We ran mBEEF on C8H12S4 (P-1) (at p = 3 GPa) and found that its electron effective mass is 1.83 electron masses.
When Al3B5Sb5As3 (P3m1) is calculated with DFT-r2SCAN, the density is 4.981 g/cm³, the mean distance to the nearest neighbour is 2.274 Å, the lattice constant a is 3.795 Å and the lattice constant c is 25.89 Å.
We ran WC on Rh7Cd (Fm-3m) (with the lattice vectors of Rh7In) and found that its density of states within about 0.2 eV of the Fermi level is 1.262 states/eV per atom.
When Mo2SnSi (R3m) is calculated with DFT-PBEsol, the volume is 16 Å³ per atom.
When RbKZnS (F-43m) is calculated with MS-B86bl, the formation energy is -0.4 eV per atom.
When MgCd2HgS4 (I-42m) is calculated with MACE-MPA-0 (machine-learned potential), the bulk modulus is 51 GPa.
We ran DFT-HSE06 on a nanosheet of thallous oxide and found that its computed band gap is 1.5 eV.
We ran revTPSS on RhCu (Pm-3m) and found that its magnetic moment is 0.5 μB per atom.
When KTlZn2Bi2 (P-3m1) is calculated with SevenNet-l3i5 (machine-learned potential), the elastic constant C44 is 5.80 GPa, the Poisson's ratio (Hill average) is 0.319, the longitudinal speed of sound in a polycrystal is 1.996 km/s, the transverse speed of sound in a polycrystal is 1.030 km/s and the elastic Debye temperature is 108.3 K.
We ran PBEsol+DMFT on HfZrVTe6 (R3) and found that its largest lasting moment of a d shell in the paramagnet is 1.826 μB, its largest instantaneous moment of a d shell is 2.441 μB and its mass enhancement of the quasiparticles is 2.665.
We ran MS2 on BaRhO6Br (P312) and found that its electron effective mass is 1.88 electron masses.
We ran DFT-HSE06 on CsH5P2O8 (P-1) ((100) in-plane biaxial strain of +3%, no out-of-plane cell relaxation) and found that its computed smallest direct gap is 7.505 eV.